Simulation summary

formula; symmetry; theory; remark; energy of formation [eV/atom]
TaNbW2; Fm-3m; SCAN; doubtful: it includes the strain energy of another functional's geometry; -0.08
rhombohedral IrNi3Cu3Al; R3m, rhombohedral; r2SCAN; -; -0.06
trigonal HfSn2PtS8; P3m1, trigonal; rev-vdW-DF2; -; -0.80
tetragonal Sn3CoNi12; P4/mmm, tetragonal; r2SCAN; doubtful: it includes the strain energy of another functional's geometry; -0.08
orthorhombic Ni4AgCu; Amm2, orthorhombic; r2SCAN+rVV10; doubtful: it includes the strain energy of another functional's geometry; 0.22
tetragonal Pb4SnSe3Te2; I4mm, tetragonal; PBEsol; -; -0.43
hexagonal IrCo5; P-62m, hexagonal; LDA; -; 0.01
orthorhombic Hf2MoAs6; C222, orthorhombic; mBEEF; -; -0.36